{"formula": "NdTiTe3", "sg": "No. 62", "xc": "r2SCAN+rVV10", "density ρ [g/cm3]": 6.62, "formation energy with respect to competing phases [meV atom⁻¹]": 41, "density of states at the Fermi level [per eV per atom]": 0.08}
{"formula": "BiGaO3", "sg": "No. 26", "xc": "r2SCAN meta-GGA", "density ρ [g/cm3]": 8.37, "formation energy with respect to competing phases [meV atom⁻¹]": 33, "E_coh per atom [eV/atom]": 4.40}
{"formula": "Hf2Mn4Zn3C3", "sg": "No. 63", "xc": "r2SCAN meta-GGA", "density ρ [g/cm3]": 8.95, "formation energy with respect to competing phases [meV atom⁻¹]": 89, "E_coh per atom [eV/atom]": 4.76, "density of states at the Fermi level [per eV per atom]": 0.14}
{"formula": "Nb4CrC4", "sg": "No. 87", "xc": "GGA-PBEsol", "density ρ [g/cm3]": 7.60, "formation energy with respect to competing phases [meV atom⁻¹]": 79, "density of states at the Fermi level [per eV per atom]": 0.37}
{"formula": "BaYO(BO3)", "sg": "P-6", "xc": "r2SCAN meta-GGA", "density ρ [g/cm3]": 4.92, "formation energy with respect to competing phases [meV atom⁻¹]": 49, "E_coh per atom [eV/atom]": 6.67}
{"formula": "Cr3S4", "sg": "No. 63", "experiment": "Cr3S4 (C2/m): density 4.158 g/cm³ (x-ray)", "xc": "r2SCAN meta-GGA", "density ρ [g/cm3]": 4.03, "formation energy with respect to competing phases [meV atom⁻¹]": 107, "E_coh per atom [eV/atom]": 4.10, "density of states at the Fermi level [per eV per atom]": 0.03}
{"formula": "Fe", "sg": "No. 194", "experiment": "Fe (Im-3m): cohesive energy 4.29 eV per atom (298 K); Fe (cubic): density 7.87 g/cm³", "xc": "r2SCAN meta-GGA", "density ρ [g/cm3]": 7.61, "formation energy with respect to competing phases [meV atom⁻¹]": 131, "E_coh per atom [eV/atom]": 4.53, "density of states at the Fermi level [per eV per atom]": 0.76}
{"formula": "CaZnS2", "sg": "No. 36", "xc": "r2SCAN meta-GGA", "density ρ [g/cm3]": 3.41, "formation energy with respect to competing phases [meV atom⁻¹]": 129, "E_coh per atom [eV/atom]": 3.96}
{"formula": "MgTi(BO3)2", "sg": "P-31c", "xc": "r2SCAN+U", "density ρ [g/cm3]": 3.42}
{"formula": "ScCrC2", "sg": "P63/mmc", "xc": "r2SCAN meta-GGA", "density ρ [g/cm3]": 4.83, "formation energy with respect to competing phases [meV atom⁻¹]": 3, "E_coh per atom [eV/atom]": 6.07, "density of states at the Fermi level [per eV per atom]": 0.37}
{"formula": "GeRu2O7", "sg": "Pnna", "xc": "r2SCAN+rVV10", "density ρ [g/cm3]": 6.37, "formation energy with respect to competing phases [meV atom⁻¹]": 47, "E_coh per atom [eV/atom]": 5.02}
{"formula": "Fe3TaSe5", "sg": "Pc", "xc": "r2SCAN+rVV10", "density ρ [g/cm3]": 5.79, "formation energy with respect to competing phases [meV atom⁻¹]": 82, "E_coh per atom [eV/atom]": 4.55}
{"formula": "Ni2GeTe5", "sg": "Pm", "xc": "r2SCAN+rVV10", "density ρ [g/cm3]": 7.13, "formation energy with respect to competing phases [meV atom⁻¹]": 36, "E_coh per atom [eV/atom]": 3.47, "density of states at the Fermi level [per eV per atom]": 0.46}
{"formula": "MnS2", "sg": "No. 58", "experiment": "MnS2 (hauerite, Pa-3): density 3.5 g/cm³ (specific gravity of natural mineral)", "xc": "r2SCAN+rVV10", "density ρ [g/cm3]": 3.84, "formation energy with respect to competing phases [meV atom⁻¹]": 146, "E_coh per atom [eV/atom]": 3.86, "density of states at the Fermi level [per eV per atom]": 0.25}
{"formula": "CaCeEuYBi2Au2O12", "sg": "P1", "xc": "r2SCAN meta-GGA", "density ρ [g/cm3]": 8.20, "formation energy with respect to competing phases [meV atom⁻¹]": 66, "E_coh per atom [eV/atom]": 5.03}
{"formula": "TiTaO3F3", "sg": "No. 146", "xc": "r2SCAN meta-GGA", "density ρ [g/cm3]": 4.89, "formation energy with respect to competing phases [meV atom⁻¹]": 7, "E_coh per atom [eV/atom]": 6.39}